First-principles data

formula & symmetry & system & theory & remark & result \\
\hline
Ge4Se3S & P-1 & I on S's site, an ordered alloy & DD-RSH-CAM & - & distance from the I atom to its nearest neighbour, Ge (charge +1) 2.81 Å; displacement of the I atom from the lattice site (charge +1) 0.07 Å \\
clean copper (100) surface & - & reaction WCl5 → WCl4* + Cl* (dissociative adsorption), 1.01 nm² cell & r2SCAN+rVV10 & this method missed its lab check on barriers & activation barrier (from the adsorbed state) 0.19 eV; transition-state energy (relative to the separated reactants) -3.24 eV; reverse barrier 0.16 eV \\
O vacancy close to the Al0.25Ga0.75N(0001)/Al2O3 interface & - & 3.1 Å into the amorphous Al2O3 from interface 1, the Ga face, (0001), of Al0.25Ga0.75N against Al2O3, at a site bonded to 3 Al & r2SCAN & one site in one model; a metastable level in HSE06; not converged with the cell's size; a lower structure may be missing; the same calculation in HSE06 missed its lab check & transition level above valence band of Al0.25Ga0.75N (+2/+1) 2.80 eV \\
MgO & Fm-3m, no. 225 & Ti-H pair (Ti_Mg–H_i), charge -1, spin 1, about C3v symmetry, nucleus: O with 5 Mg at 1.95 to 2.25 Å, 1 H at 2.10 Å and 1 Ti at 2.24 Å, 2.24 Å from the atom with the most spin, mean of 3 alike & r2SCAN on HSE06 geometries & - & quadrupole coupling eQVzz/h of ¹⁷O 1.25 MHz; net spin on the atom (in its Voronoi cell) 0.044 electrons \\
3C-SiC & F-43m & C on Si's site next to N on C's site, 3C polytype, charge +1, C3v symmetry, atom: the defect's C, with 3 C as neighbours & r2SCAN & - & on-site force constant (stiffest axis, with all other atoms held) 29.8 eV/Å²; on-site force constant (middle axis, with all other atoms held) 29.3 eV/Å²; on-site force constant (softest axis, with all other atoms held) 17.7 eV/Å² \\
Ta3B4 & Immm, no. 71 & - & r2SCAN + Boltzmann transport & this method missed its lab check & phonon-limited resistivity at 673 K (along a) 21.3 μΩ cm; phonon-limited resistivity at 673 K (along b) 27.8 μΩ cm; phonon-limited resistivity at 673 K (along c) 30.7 μΩ cm; phonon-limited resistivity at 673 K (averaged over directions) 26.0 μΩ cm \\
Rh(hfac)(CO)2 adsorbed on Rh(100) & - & hfac: hexafluoroacetylacetonate & detailed balance with unit sticking on optB88-vdW//rev-vdW-DF2 & the same calculation in rev-vdW-DF2 missed its lab check on binding energies & log10 of the desorption rate constant in s⁻¹ (200 °C) -25.7; log10 of the desorption rate constant in s⁻¹ (300 °C) -17.8; log10 of the desorption rate constant in s⁻¹ (400 °C) -12.3 \\
AlSb (space group F-43m) doped with Te to 1.1×10²¹ cm⁻³ (6.25% substitution of Sb) & - & periodic array of neutral dopants, at the undoped r2SCAN+rVV10 lattice, no spin-orbit coupling & TASK on r2SCAN geometries & the same calculation in HSE06 missed its lab check; the sampled k-points may miss some valleys & optical effective mass (undoped host with as many electrons in jellium) 0.420 m_e; unscreened plasma energy (undoped host with as many electrons in jellium) 1.88 eV \\
O vacancy in the interfacial region of orthorhombic HfO2(100) on amorphous SiO2 & - & 1.8 Å into the orthorhombic HfO2 from interface 2, at a site bonded to 3 Hf & HSE06 & one site in one model; not converged with the cell's size; this method missed its lab check; includes rebonding & vertical level above valence band of orthorhombic HfO2 (charge +2 to +1) 5.70 eV; relaxation energy after the vertical transition (charge +2 to +1) 1.78 eV; vertical level above valence band of orthorhombic HfO2 (charge +1 to +2) 2.22 eV; relaxation energy after the vertical transition (charge +1 to +2) 1.70 eV; mass-weighted displacement ΔQ between the charge states (+2/+1) 9.1 amu^½ Å \\
wurtzite GaN & P63mc & F on N's site next to P on N's site, charge +1, spin 1/2, about C1 symmetry, nucleus: N with 4 Ga at 1.92 to 1.96 Å, 3.43 Å from the atom with the most spin, mean of 2 alike & HSE06 & this charge is never the stable one & principal ¹⁴N hyperfine value (smallest in size) 16.2 MHz; principal ¹⁴N hyperfine value (middle in size) 16.3 MHz; principal ¹⁴N hyperfine value (largest in size) 24.7 MHz; core-polarization part of the isotropic ¹⁴N hyperfine coupling -2.51 MHz \\
zb-AlN:In,Gd with In on 16.7% and Gd on 16.7% of cation sites & - & stress-free, one quasi-random Al32In8Gd8N48 cell & HSE06 on r2SCAN+rVV10 geometries & not checked against measurements & energy relative to the wurtzite phase 46.4 meV per formula unit \\
monoclinic ZrO2 & P21/c & Cl on O's site next to interstitial H, charge -1, spin 1/2, on the O site with 3 Zr at a mean 2.09 Å, about C1 symmetry, nucleus: Zr with 7 O at 2.05 to 2.28 Å, 3.17 Å from the atom with the most spin & r2SCAN on HSE06 geometries & hardly checked against measurements for such a metal; the orbital term is left out, and may be large; the isotropic part lacks core polarization; in a test radical the isotropic part was over 25% off the all-electron value & axial ⁹¹Zr hyperfine coupling b (A∥ = a + 2b) -4.35 MHz \\
amorphous indium gallium zinc oxide with an atomic ratio of In:Ga:Zn = 2:3:1 & - & Ga atom (bonded to 4 O; 2.43 Å from the defect) at an O vacancy holding two H (charge +2; as one H on metal and a hydroxyl; the missing O was bonded to 1 In, 2 Ga and 1 Zn; nearest metals Ga at 1.8 Å, Ga at 2.3 Å, In at 2.4 Å, Zn at 2.8 Å and Ga at 3.4 Å) & r2SCAN & not checked against measurements; a learned potential made the glass; without the cell's charged background, about 0.2 eV higher per unit of positive charge; with the core hole its sign may differ & initial-state Ga 1s binding-energy shift (relative to its element's mean in the defect-free film) 0.09 eV; initial-state Ga 1s binding-energy shift (relative to the same atom without the defect) 0.67 eV \\
bare w-ZnO(10-10) & - & F atom (in F5W; bonded to W, and to Zn of the surface) of the adsorbed product of the step WF6 → WF5* + F*, coverage 0.75 per nm² & r2SCAN ΔSCF on r2SCAN+rVV10 geometries & not checked against measurements; the product may have lower forms & initial-state part of the F 1s shift (relative to F bonded to W in gaseous WF6) -0.88 eV \\
subsurface interstitial H under the N-terminated ε-TaN(10-11) surface & - & 1.2 H atoms/nm², most stable site 2.15 to 4.3 Å deep & RPBE on rescaled rev-vdW-DF2 geometries & the same calculation in rev-vdW-DF2 missed its lab check on pure metals & absorption energy (H taken from gaseous ½ H2, negative if exothermic) 0.75 eV; energy relative to H on the surface 1.55 eV \\
acid dissociation [La(C6H6O7)(H2O)7]⁺(aq) ⇌ [La(C6H5O7)(H2O)6](aq) + H2O + H⁺(aq) & - & ligand, in any protonation state: citrate & PBE0-D3(BJ)/SMD//B3LYP-D4 with no outer waters and a literature proton hydration energy & the same calculation in ωB97M-V/SMD missed its lab check; the method's mean absolute error on like measurements is 4.1 log units & pKa at 25 °C 3.8 \\
a 5-atom Sb cluster on Ir(111) & - & lowest heaped or upright form & r2SCAN+rVV10 & - & shortest Sb-Sb distance within the cluster 2.74 Å; shortest distance to a surface Ir atom 2.58 Å; net Bader charge on the cluster 1.89 e; net Hirshfeld spin moment on the cluster 0.0 μB; adhesion energy against the free cluster frozen in this shape (positive if bound) 14.12 eV \\
fluorinated (111) surface of cubic bixbyite In2O3, 3.4 F atoms/nm² & - & ligand transfer F* + Al(CH3)3 → CH3* + AlF(CH3)2, which hands CH3 to a top In atom (originally bonded to 3 O and 3 F; already with 2 CH3 in place of as many F; already 2.7 Å from its original site), 1.78 nm² cell & rev-vdW-DF2//r2SCAN+rVV10 & r2SCAN+rVV10 missed its lab check on barriers; a higher saddle may lie on the way; other bonds change too; the reagent may bind far more strongly at the surface's O & overall barrier (largest rise from any state to a later one, desorption included) 2.33 eV \\
transition state of the gas-phase silylation NbH3Cp2 + SiH4 → NbH2(SiH3)Cp2 + H2 & - & singlet path & ωB97X-D3(BJ) & - & H-H distance (forming bond) 1.19 Å; H-H Mayer bond order (forming bond) 0.24 \\
intermediate in the aqueous cleavage of the Si-Si bond of SiH3-SiH3 (a cluster model of silicon) by HF & - & 4 further explicit waters, etchant at 1 mol/L, associative path; at this point: adduct & ωB97M-V/SMD//B3LYP-D4 & - & Si-Si Wiberg bond order (bond to the leaving group) 0.98; intrinsic atomic orbital charge on the central Si 0.55 e; intrinsic atomic orbital charge on the leaving Si 0.33 e; Si-F Wiberg bond order (new bond) 0.25 \\
TiB2 & P6/mmm, no. 191 & N interstitial migration, in the fastest direction, along [001] & PBEsol + harmonic transition-state theory on rescaled r2SCAN geometries and vibrations & not checked against measurements; one hop wasn't confirmed by a DFT saddle, so a barrier may be higher; most of the impurity would be trapped at vacancies, so a measured diffusivity would be lower; reaching this path from the most stable site may cost more & log10 of the diffusivity in m²/s (100 °C) -13.5; log10 of the diffusivity in m²/s (400 °C) -10.6; log10 of the diffusivity in m²/s (800 °C) -9.3; activation energy of diffusion (Arrhenius slope at 400 °C) 0.53 eV; log10 of the diffusion prefactor D0 in m²/s (400 °C) -6.7 \\
Be-doped GaAlAs2 (P-4m2, 6.25% of Al sites substituted, 6.8×10²⁰ cm⁻³) & - & ordered alloy, periodic array of neutral dopants, at the undoped r2SCAN lattice, no spin-orbit coupling & HSE06 on r2SCAN geometries & not checked against measurements & shift of the valence band edge on doping (aligned at the host's cores) 0.104 eV; spectral weight kept by the valence band edge 99 %; share of the valence band edge on Be 0.7 %; shift of the conduction band edge on doping (aligned at the host's cores) 0.040 eV; spectral weight kept by the conduction band edge 100 %; share of the conduction band edge on Be 0.3 % \\
vacancy on the Si site near the interface of HfO2/SiO2 on Si0.75Ge0.25(001) pseudomorphic to Si & - & 1.6 Å into the Si0.75Ge0.25 from interface 4, the lower (001) face of Si0.75Ge0.25 against SiO2, at a site bonded to 4 Si, Fermi level at the VBM of Si0.75Ge0.25, against Si & r2SCAN & one site in one model; includes a wider rearrangement of the stack; not converged with the cell's size; not checked against measurements & formation energy (charge 0) 2.41 eV \\
amorphous InGaO_x (In/Ga = 1/1) & - & In atom (bonded to 6 O; 2.61 Å from the defect) at interstitial H (charge +1; as a hydroxyl; nearest metals Ga at 2.4 Å, In at 2.6 Å, In at 2.6 Å, In at 2.7 Å and In at 2.9 Å) & r2SCAN & not checked against measurements; a learned potential made the glass; without the cell's charged background, about 0.2 eV higher per unit of positive charge; with the core hole its sign may differ & initial-state In 1s binding-energy shift (relative to its element's mean in the defect-free film) 0.38 eV; initial-state In 1s binding-energy shift (relative to the same atom without the defect) 0.36 eV \\
AlH3* + CuI* -> AlH3I* + Cu* on Al/Cu-terminated η2 CuAl (001) (lattice parameters b < c < a) & - & - & harmonic transition-state theory on r2SCAN+rVV10//rev-vdW-DF2 & the same calculation in rev-vdW-DF2 missed its lab check on barriers & log10 of the forward rate constant in s⁻¹ (200 °C, per site at unit coverages) 3.8; log10 of the forward rate constant in s⁻¹ (300 °C, per site at unit coverages) 5.2; log10 of the forward rate constant in s⁻¹ (400 °C, per site at unit coverages) 6.2; log10 of the backward rate constant in s⁻¹ (300 °C, per site at unit coverages) 9.4 \\
CdMg3Te4 & P-43m, no. 215 & Ag at the Mg position, an ordered alloy & DD-RSH-CAM & this method missed its lab check on levels & zero phonon line (electron capture at charge 0) 2.63 eV; relaxation energy (electron capture at charge 0) 0.24 eV; mean phonon energy (electron capture at charge 0) 21 meV; lower bound on the Huang Rhys factor (electron capture at charge 0) 11.3; classical barrier to nonradiative capture (electron capture at charge 0) 5.96 eV; emission peak if radiative (electron capture at charge 0) 2.39 eV \\
bare amorphous Al2O3 & - & surface Al atom (bonded to 3 O, and to Cl of the adsorbate; 0.2 Å below the adsorbate-free surface's top heavy atom) beside intact adsorbed ZrCl4, coverage 0.90 per nm² & PBEsol ΔSCF on r2SCAN+rVV10 geometries & its lab check passed, but had no case like this; one small patch, and a learned potential made the glass; its calibration, in a metal, may not carry over; at best metastable, as a reacted form is lower & core-level Al 2p3/2 binding energy (from the vacuum level of the adsorbate-free surface, calibrated to one measured line) 79.83 eV \\
Aurivillius-phase SrBi2Ta2O9 & Cmc21 & Er on Ta's site & HSE06 & - & distance from the Er atom to its nearest neighbour, O (charge 0) 2.13 Å; displacement of the Er atom from the lattice site (charge 0) 0.24 Å; distance from the Er atom to its nearest neighbour, O (charge -2) 2.13 Å; displacement of the Er atom from the lattice site (charge -2) 0.11 Å \\
reaction Al(CH3)2Cl2* + NiCl* → Al(CH3)Cl2* + Ni(CH3)Cl* on the Al-terminated NiAl(100) surface & - & - & RPBE//rev-vdW-DF2 & this method puts whole depositions too far uphill & reaction energy (each species adsorbed separately) -0.61 eV \\
F on O's site in amorphous In-Ga-Zn oxide (In:Ga:Zn = 5:1:6) & - & at an O site originally bonded to Ga at 1.87 Å, Zn at 2.02 Å, Zn at 2.10 Å, Zn at 2.14 Å & HISS & a learned potential made the glass; not checked against measurements; one site in one model; one of its charges may have a lower form; may include the glass's own relaxation; includes a lasting rearrangement of the glass & transition level below conduction band (+1/-1) -0.68 eV \\
bare molybdenum (110) substrate & - & band of the antisymmetric deformation of CH3 bonded to three Mo (mixed with the umbrella of CH3 bonded to three Mo; the lower in wavenumber of 2 such; one mode per cell) at the reacting site before the step Me* → CH2* + H* (earlier: Me is adsorbed alone), 1.1 nm² cell & r2SCAN+rVV10 & not checked against measurements & infrared intensity (per cell, field normal to the surface) 4.0 km/mol \\
bare GaAs(110) & - & C atom (bonded to H and 2 C, and to Ga of the surface) of intact adsorbed MgCp2, coverage 0.74 per nm² & HSE06 ΔSCF on r2SCAN+rVV10 geometries & not checked against measurements; partly dissociated, with a bond stretched by over 18% & core-level C 1s binding-energy shift (relative to C bonded to H, 2 C and Mg in gaseous MgCp2) -1.01 eV \\